Calculated properties

| crystal | symmetry | system | method | result |
|---|---|---|---|---|
| Sc2NbVSi4 | #6 | SL with (m, n) = (1, 1) | PET-OMAD-S (machine-learned potential) | G_Hill 83.45 GPa; E_Hill 207.4 GPa; highest Γ-point phonon frequency of the simulation cell 428.2 1/cm |
| Al2AsP | R3m | 2 + 2 superlattice | SevenNet-0 (machine-learned potential) | G_Hill 35.40 GPa; E_Hill 92.35 GPa; Poisson's ratio ν_H in the Hill approximation 0.304; Vickers hardness (empirical model) 5.345 GPa; polycrystalline longitudinal elastic wave velocity v_l 6.474 km/s; polycrystalline transverse sound velocity 3.433 km/s |